DFT results

1. MoP2(010) (Cmc2_1) on top of Zn2SnO4(011) (Imma) [spinel (111)]: r²SCAN+rVV10 with HSE06 band edges (remark: this method failed a lab check: a barrier's change between two metals on one substrate) Schottky barrier to the conduction band 0.0984 eV, Schottky barrier to the valence band 2.72 eV
2. Ti(11-20)/single-layer α-In2Se3 (octahedral In down) junction: r²SCAN+rVV10 with HSE06 band edges (remark: the sheet didn't stay whole; this method failed a lab check: a barrier's change between two contacts, against spectra) Schottky barrier to the conduction band -0.150 eV, Schottky barrier to the valence band 1.69 eV
3. Co(111) (Fm-3m) on top of KSnAs(10-10) (P6_3mc): r²SCAN+rVV10 with HSE06 band edges (remark: this method failed a lab check: a barrier's change between two metals on one substrate) Schottky barrier to the conduction band 0.516 eV, Schottky barrier to the valence band 0.345 eV
4. Cu(111) coating on Sn-terminated CaSnO3(010): r²SCAN+rVV10 with HSE06 band edges Schottky barrier to the conduction band 1.35 eV
5. monolayer WSe2 on CuZn(110): r²SCAN+rVV10 with HSE06 band edges (remark: this method failed a lab check: a barrier's change between two contacts, against spectra) Schottky barrier to the conduction band 0.642 eV, Schottky barrier to the valence band 1.11 eV
6. Fm-3m Cu(100) on Pnma SrCO3(101): r²SCAN+rVV10 with HSE06 band edges (remark: this method failed a lab check: a barrier's change between two metals on one substrate) Schottky barrier to the conduction band 2.77 eV, Schottky barrier to the valence band 3.63 eV
7. CoSi(100) (P2_13) on top of CaCd2P2(0001) (P-3m1): r²SCAN+rVV10 with HSE06 band edges (remark: this method failed a lab check: a barrier's change between two metals on one substrate) Schottky barrier to the conduction band 1.00 eV, Schottky barrier to the valence band 0.616 eV
8. Ag(111) (Fm-3m) on top of GdGaO3(100) (Pnma): r²SCAN+rVV10 with HSE06 band edges (remark: this method failed a lab check: a barrier's change between two metals on one substrate; 4f levels left out) Schottky barrier to the conduction band 1.89 eV, Schottky barrier to the valence band 3.94 eV
9. BaAg5(0001) (P6/mmm) on top of AlAsO4(0001) (P3_121): r²SCAN+rVV10 with HSE06 band edges (remark: this method failed a lab check: a barrier's change between two metals on one substrate) Schottky barrier to the conduction band 0.462 eV, Schottky barrier to the valence band 5.77 eV
10. ZrAl3(001) (I4/mmm) on top of Sr3Ti2O7(001) (I4/mmm): r²SCAN+rVV10 with HSE06 band edges (remark: this method failed a lab check: a barrier's change between two metals on one substrate) Schottky barrier to the conduction band 0.0523 eV, Schottky barrier to the valence band 3.40 eV
11. Pm-3m NdZn(100) on P-3m1 Ag2BaS2(0001), fit 2: r²SCAN+rVV10 with HSE06 band edges (remark: this method failed a lab check: a barrier's change between two metals on one substrate; 4f levels left out) Schottky barrier to the conduction band -0.108 eV, Schottky barrier to the valence band 2.10 eV
12. V2AlC(10-10) (P6_3/mmc) on top of CaTe(100) (Fm-3m): r²SCAN+rVV10 with HSE06 band edges (remark: this method failed a lab check: a barrier's change between two metals on one substrate) Schottky barrier to the conduction band 0.915 eV, Schottky barrier to the valence band 1.11 eV
13. Pnma PdSi(111) on I-4 BAsO4(100): r²SCAN+rVV10 with HSE06 band edges (remark: this method failed a lab check: a barrier's change between two metals on one substrate) Schottky barrier to the conduction band 1.33 eV, Schottky barrier to the valence band 5.42 eV
14. Sb(0001) coating on Ca-terminated CaTiO3(010): r²SCAN+rVV10 with HSE06 band edges Schottky barrier to the conduction band 2.37 eV
15. PtSe2(0001) (P-3m1) on top of BaTe(100) (Fm-3m): r²SCAN+rVV10 with HSE06 band edges (remark: this method failed a lab check: a barrier's change between two metals on one substrate) Schottky barrier to the conduction band 1.65 eV, Schottky barrier to the valence band 0.391 eV
16. Cr(110) on Sr-ended SrHfO3(101) (orthorhombic perovskite structure): r²SCAN+rVV10 with HSE06 band edges Schottky barrier to the conduction band 1.83 eV
17. VN(100) (Fm-3m) on top of BaWO4(001) (I4_1/a): r²SCAN+rVV10 with HSE06 band edges (remark: this method failed a lab check: a barrier's change between two metals on one substrate) Schottky barrier to the conduction band 1.42 eV, Schottky barrier to the valence band 4.80 eV
18. Sb(0001) (R-3m) on top of CaWO4(001) (I4_1/a): r²SCAN+rVV10 with HSE06 band edges (remark: this method failed a lab check: a barrier's change between two metals on one substrate) Schottky barrier to the conduction band 1.54 eV, Schottky barrier to the valence band 4.05 eV
19. P63/mmc PtSn(10-11) on R-3m TlErS2(0001): r²SCAN+rVV10 with HSE06 band edges (remark: this method failed a lab check: a barrier's change between two metals on one substrate; 4f levels left out) Schottky barrier to the conduction band 1.65 eV, Schottky barrier to the valence band 0.159 eV
20. Au(111) on SnO2(110) (rutile structure): r²SCAN+rVV10 with HSE06 band edges Schottky barrier to the conduction band 0.0104 eV; vs lab value: Au on SnO2: Schottky barrier for electrons = 0.98 eV (298 K, photoresponse)
21. Al(100) (Fm-3m) on top of Ba5Sb4(100) (Cmce): r²SCAN+rVV10 with HSE06 band edges (remark: this method failed a lab check: a barrier's change between two metals on one substrate) Schottky barrier to the conduction band 0.210 eV, Schottky barrier to the valence band 0.504 eV
22. Fm-3m YP(100) on F-43m ZnTe(100): r²SCAN+rVV10 with HSE06 band edges (remark: this method failed a lab check: a barrier's change between two metals on one substrate) Schottky barrier to the conduction band 1.78 eV, Schottky barrier to the valence band 0.252 eV
23. Tm(0001) (P6_3/mmc) on top of AlGaN2(010) (Pmc2_1) [wurtzite (10-10)]: r²SCAN+rVV10 with HSE06 band edges (remark: this method failed a lab check: a barrier's change between two metals on one substrate; 4f levels left out) Schottky barrier to the conduction band 1.29 eV, Schottky barrier to the valence band 3.10 eV
24. Au(111) (Fm-3m) on top of GdNbO4(010) (C2/c): r²SCAN+rVV10 with HSE06 band edges (remark: this method failed a lab check: a barrier's change between two metals on one substrate; 4f levels left out) Schottky barrier to the conduction band 1.62 eV, Schottky barrier to the valence band 3.56 eV
25. Cmcm ScGe2(010) on R-3m MgCN2(01-12): r²SCAN+rVV10 with HSE06 band edges (remark: this method failed a lab check: a barrier's change between two metals on one substrate) Schottky barrier to the conduction band 0.970 eV, Schottky barrier to the valence band 4.06 eV
26. Hf3Ge2(111) (P4/mbm) on top of AlN(10-10) (P6_3mc): r²SCAN+rVV10 with HSE06 band edges (remark: this method failed a lab check: a barrier's change between two metals on one substrate) Schottky barrier to the conduction band 2.06 eV, Schottky barrier to the valence band 3.58 eV
27. RuAl(110) (Pm-3m) on top of Sc2O3(110) (Ia-3): r²SCAN+rVV10 with HSE06 band edges (remark: this method failed a lab check: a barrier's change between two metals on one substrate) Schottky barrier to the conduction band 2.10 eV, Schottky barrier to the valence band 3.59 eV
28. P42/mnm IrO2(100) on Fd-3m La2Zr2O7(110): r²SCAN+rVV10 with HSE06 band edges (remark: this method failed a lab check: a barrier's change between two metals on one substrate) Schottky barrier to the conduction band 3.39 eV, Schottky barrier to the valence band 2.15 eV
29. LaSi on a Ga2AsSb(110) substrate: r²SCAN with HSE06 band edges (remark: this method failed a lab check: a barrier's change between two contacts on one III–V crystal; this method failed a lab check: a barrier's change between two nitrides or other such compounds on Si or Ge) Schottky barrier to the conduction band -0.0728 eV, Schottky barrier to the valence band 0.484 eV
30. Pt(001) coating on baddeleyite-type ZrO2(−111): r²SCAN+rVV10 with HSE06 band edges Schottky barrier to the conduction band 2.29 eV
31. Al(100) (Fm-3m) on top of Te2SO7(010) (Pmn2_1): r²SCAN+rVV10 with HSE06 band edges (remark: this method failed a lab check: a barrier's change between two metals on one substrate) Schottky barrier to the conduction band 2.33 eV, Schottky barrier to the valence band 2.49 eV
32. Au(100) (Fm-3m) on top of CuGaO2(01-12) (R-3m): r²SCAN+rVV10 with HSE06 band edges (remark: this method failed a lab check: a barrier's change between two metals on one substrate) Schottky barrier to the conduction band 1.14 eV, Schottky barrier to the valence band 1.30 eV